Simulation summary

zinc-blende aluminium phosphide | PBE | shear modulus (VRH average): 47.23 GPa | E$_{VRH}$: 119.0 GPa | elastic stiffness coefficient c$_{11}$: 125.3 GPa | elastic stiffness coefficient c$_{12}$: 60.87 GPa | elastic stiffness coefficient c$_{44}$: 61.06 GPa
Zn$_2$Ta$_2$O$_7$ (space group Fd$\bar{3}$m, #227) | MACE-MPA-0+D3(BJ) (machine-learned potential) | shear modulus (VRH average): 73.44 GPa | E$_{VRH}$: 188.8 GPa | elastic stiffness coefficient c$_{11}$: 268.9 GPa | elastic stiffness coefficient c$_{12}$: 85.11 GPa | elastic stiffness coefficient c$_{44}$: 63.18 GPa | isotropic Poisson ratio (VRH): 0.285
Al$_2$AsBi (space group P3m1, #156), on the lattice of Al2AsSb | LDA | shear modulus (VRH average): 26.35 GPa | E$_{VRH}$: 69.87 GPa | elastic stiffness coefficient c$_{11}$: 104.0 GPa | elastic stiffness coefficient c$_{12}$: 54.62 GPa | elastic stiffness coefficient c$_{13}$: 38.82 GPa | elastic stiffness coefficient c$_{33}$: 129.8 GPa
Na2CuInP2 (space group P-4m2) | PBE (remark: doubtful) | shear modulus (VRH average): 17.15 GPa | E$_{VRH}$: 45.44 GPa | elastic stiffness coefficient c$_{11}$: 77.53 GPa | elastic stiffness coefficient c$_{12}$: 38.93 GPa | elastic stiffness coefficient c$_{13}$: 21.41 GPa | elastic stiffness coefficient c$_{33}$: 72.31 GPa
Sn3Ge3N8 (space group R3) | PET-MAD-S 1.6 (machine-learned potential) | shear modulus (VRH average): 67.32 GPa | E$_{VRH}$: 175.6 GPa | elastic stiffness coefficient c$_{11}$: 250.4 GPa | elastic stiffness coefficient c$_{12}$: 93.06 GPa | elastic stiffness coefficient c$_{13}$: 88.63 GPa | elastic stiffness coefficient c$_{33}$: 311.8 GPa
RuIrNi (space group P3m1, #156) | PET-OMat-S (machine-learned potential) | shear modulus (VRH average): 143.7 GPa | E$_{VRH}$: 365.0 GPa | elastic stiffness coefficient c$_{11}$: 505.7 GPa | elastic stiffness coefficient c$_{12}$: 170.3 GPa | elastic stiffness coefficient c$_{13}$: 137.4 GPa | elastic stiffness coefficient c$_{33}$: 480.4 GPa
MgCdZn$_2$O$_4$ (space group P3m1, #156), P3m1 order with 30% unlike pairs | SevenNet-0 (machine-learned potential) | shear modulus (VRH average): 32.62 GPa | E$_{VRH}$: 89.33 GPa | elastic stiffness coefficient c$_{11}$: 156.7 GPa | elastic stiffness coefficient c$_{12}$: 90.59 GPa | elastic stiffness coefficient c$_{13}$: 86.43 GPa | elastic stiffness coefficient c$_{33}$: 189.3 GPa
Ta2WCN2 (space group P3m1) | SevenNet-l3i5 (machine-learned potential) | shear modulus (VRH average): 160.0 GPa | E$_{VRH}$: 415.2 GPa | elastic stiffness coefficient c$_{11}$: 533.7 GPa | elastic stiffness coefficient c$_{12}$: 245.2 GPa | elastic stiffness coefficient c$_{13}$: 212.8 GPa | elastic stiffness coefficient c$_{33}$: 675.2 GPa
MgZn5O6 (space group R3) | rigid-ion Morse (force field) | shear modulus (VRH average): 37.43 GPa | E$_{VRH}$: 103.4 GPa | elastic stiffness coefficient c$_{11}$: 205.3 GPa | elastic stiffness coefficient c$_{12}$: 135.5 GPa | elastic stiffness coefficient c$_{13}$: 117.7 GPa | elastic stiffness coefficient c$_{33}$: 166.4 GPa
Sc$_5$AlN$_6$ (space group C2/m, #12) | MACE-MPA-0 (machine-learned potential) | shear modulus (VRH average): 151.9 GPa | E$_{VRH}$: 367.0 GPa
Hg$_2$ZnSe$_3$ (space group I$\bar{4}$m2, #119) | PBEsol (remark: doubtful) | shear modulus (VRH average): 16.96 GPa | E$_{VRH}$: 46.17 GPa | elastic stiffness coefficient c$_{11}$: 82.13 GPa | elastic stiffness coefficient c$_{12}$: 34.39 GPa | elastic stiffness coefficient c$_{13}$: 48.87 GPa | elastic stiffness coefficient c$_{33}$: 70.59 GPa
ScIn$_2$AlO$_6$ (space group R3, #146) | PBE | shear modulus (VRH average): 72.90 GPa | E$_{VRH}$: 191.4 GPa | elastic stiffness coefficient c$_{11}$: 299.1 GPa | elastic stiffness coefficient c$_{12}$: 149.4 GPa | elastic stiffness coefficient c$_{13}$: 103.4 GPa